Simulation summary

At the PBE level, Zn2CdO3 [Cmc21] (+1% biaxial strain in the (001) plane) shows a computed VBM–CBM gap of 0.30 eV.

According to LDA, AlMoN2 [R-3m] has a computed VBM–CBM gap of 0.00 eV.

At the HSE06 level, Sn2GeSiO8 [Cmmm, #65] ((001) biaxial strain, ε_∥ = +4.5%, ε_⊥ = 0) shows a computed VBM–CBM gap of 2.02 eV.

According to PBEsol, Pb3ZrSn2O9 [Amm2] has a computed VBM–CBM gap of 2.45 eV.

When unstrained SiZrO4 (phase not stated) is measured, the band gap is 6.5 eV (approximate). At the PBE0@PBE level, SiZrO4 [I-4m2, #119] ((001)-plane biaxial strain: -3.6%) shows a computed VBM–CBM gap of 5.74 eV.

According to r2SCAN, calcite CaCO3 [R-3c] has a computed VBM–CBM gap of 5.73 eV.

At the HSE06 level, ScAlN2 [P4/mmm, #123] ((100) biaxial strain, ε_∥ = +1.6%, ε_⊥ = 0) shows a computed VBM–CBM gap of 1.82 eV.

According to optB88-vdW, Ge2Si3C3Sn2 [P3m1, #156] has a computed VBM–CBM gap of 0.00 eV.